DFT results

reaction Al(N(CH3)2)2(CH3)* → Al(N(CH3)2)(CH3)* + N(CH3)2* on Al-terminated γ-TiAl(110)
functional: r²SCAN+rVV10//rev-vdW-DF2
remark: the same calculation in rev-vdW-DF2 missed its lab check; the slab's lower magnetic state isn't used
activation energy from the adsorbed reactant: 0.84 eV
ETS − E(gas-phase reactant): -2.03 eV

Ru(10-11): cyclo[C(CH2CH)CH(O)CHCHCHCH]* → cyclo[C(CHCH)CH(O)CHCHCHCH]* + H*
functional: RPBE//rev-vdW-DF2
remark: not checked against measurements
reaction energy for separately adsorbed reactants and products: -0.44 eV

Si(111), with one Br on each top Si atom, etch step (*Si)3SiBr + Br(g) → (*Si)2SiBr2 + *Si• (Br• breaking the Si-Si back bond), 1.15 nm² cell
functional: r²SCAN+rVV10
remark: its electronic state is in doubt; the saddle covers only part of the step
ΔZPE of activation from the adsorbed state: -0.05 eV

hexagonal GaN, interstitial Ti atom, net spin 1 μB at charge +3 and 2 μB at charge +2
functional: HSE06 + one-dimensional multiphonon theory
remark: one vibration describes it poorly; from an extrapolated curve; depends on where the coupling is taken; such values missed their lab check badly, and real capture can be far faster
direct MPE electron capture cross section at 300 K (initial charge +3): 7.7e-14 cm²
direct MPE electron capture cross section at 150 K (initial charge +3): 1.2e-13 cm²
direct MPE electron capture cross section at 450 K (initial charge +3): 5.9e-14 cm²
direct multiphonon rate coefficient for electron capture at T = 300 K into the defect with initial charge q = +3: 2e-06 cm³/s
local Arrhenius activation energy of the electron-capture cross-section σn at about 300 K, trap charge +3 before capture: -0.02 eV

SiH2OC(CH3)(CHC(CH3)(O)) adsorbed on Si-terminated PtSi(011) (axes b < a < c)
functional: rev-vdW-DF2
remark: some starts fell apart, so it may be short-lived
r_max(Si–H), adsorbate-internal bonds: 1.50 Å

FSG dielectric (SiOF) with [F] = 7 at.% (Si36F8O68), reaction Si-F + NH3 → Si-NH2 + HF of one molecule with one Si-F bond, at one 1.58 Å bond picked as typical, with the attacked Si bonded to F at 1.58, O at 1.60, O at 1.61 and O at 1.61 Å, and the leaving F to 1 Si
functional: transition-state theory on r²SCAN+rVV10
remark: not checked against measurements; the glass is a bond-switching model; no tunnelling or back reaction
log10 of the attempt frequency in s⁻¹ at 900 °C, including the zero-point energy factor: 11.9

an O vacancy holding two H in amorphous In-Ga-Zn oxide (In:Ga:Zn = 2:1:1), Fermi level at the conduction band minimum, against ½O2 and ½H2
functional: HSE06 (relaxed in HSE06)
remark: a learned potential made the glass; not checked against measurements
site-to-site standard deviation of the formation energy in charge state +2: 0.58 eV
site-to-site standard deviation of the formation energy in charge state 0: 0.38 eV

an O vacancy with added F near the interface of amorphous Al2O3 on amorphous In3GaZn2O8, 0.4 Å into the amorphous Al2O3 from interface 1
functional: HISS
remark: one site in one model; a lower structure may be missing; not checked against measurements
ΔE_pass relative to F2 molecules, EF at mid-gap of a-In3GaZn2O8 (negative = exothermic): -2.93 eV
reaction energy of passivation by HF with release of 1/2 H2, Fermi level at midgap of amorphous In3GaZn2O8 (negative = exothermic): 0.11 eV

second saddle point on the path by which water cleaves the Si–Sn bond of the SiGeSn model compound Si(OH)3-SnH3 in aqueous solution, 3 further explicit waters, in pure water, associative path; at this point: Si-Sn breaks
functional: B3LYP-D4/C-PCM
r(Si–Sn_leaving): 3.131 Å
absolute value of the imaginary frequency: 110 cm-1

C (Fd-3m), Nb on C's site, with the pure elements as reservoirs
functional: HSE06 hybrid DFT
remark: not converged with the cell's size; a hybrid suits this metal reservoir poorly; not checked against measurements
charge-state -1 formation energy (EF at the VB maximum): 16.91 eV

180° ferroelectric domain wall lying in the (10-10) plane of wurtzite AgI, the zigzag inversion boundary IDB*, at +3% biaxial strain across the polar axis
functional: HSE06 on r²SCAN+rVV10 geometries
remark: not checked against measurements
domain-wall energy: 84.3 mJ/m²
domain-wall migration barrier per unit area: 52.8 mJ/m²

BiSbTe3 (P2/m, No. 10), Ta replacing Bi, an ordered alloy, with the pure elements as reservoirs
functional: HSE06 hybrid DFT
remark: an unsure finite-size correction; a hybrid suits this metal reservoir poorly; not checked against measurements
formation energy with the Fermi level at midgap: 0.29 eV
stable charge state q at midgap EF: 2 e
charge-state +2 formation energy (EF at the VB maximum): -0.32 eV
charge-state +1 formation energy (EF at the VB maximum): 0.07 eV
charge-state 0 formation energy (EF at the VB maximum): 0.56 eV